First-principles data

According to HSE12s, a CaAuBi(110) slab (space group F-43m) (4.8 Å film) (remark: doubtful: the gap is so narrow that the bands may be crossed or inverted) has a calculated band gap of 0.1 eV. At the HSE06 level, Pb4Se3Te (space group Fmmm) shows a calculated band gap of 0.7 eV. At the r2SCAN level, a SrInSn4(010) slab (space group Immm) (10.5 Å film) shows a calculated band gap of 0.0 eV. According to PBEsol, the (010) surface of LuSeO3Cl (space group Pnma) (3.4 Å film) has a calculated band gap of 5.0 eV.